Computed values

Within DFT-PBEsol, monoclinic RbKAs₂F₈ in C2 (remark: doubtful) is found to have a unit cell dimension c of 7.923 Å.

Within DFT-PBEsol, monoclinic Cd₂Sn₂As₂BiSb in C2 (under an applied pressure of 0.5 GPa) is found to have a volume of 31.2 A^3/atom.